Computed values

* Al2GaRhSc3Sn2, slab model of the (010) surface, t_film ≈ 12 Å, surface ∥ parent {10-10}_hex, Hf replacing the outermost Sc: GGA-PBEsol vacuum work function 3.90 eV
* Nb3Se8W, neutral point defect v_Se (site 3 of 4) in a sheet, 36-atom host supercell: GGA-PBEsol vacuum work function 5.28 eV
* Se2SnTa(11-20) slab [P-6m2], 8.5 Å thick: r²SCAN vacuum work function 4.26 eV
* Au6CuIn2(001) slab [P42/mnm], 4.0 Å thick: HSE (remark: doubtful) vacuum work function 3.91 eV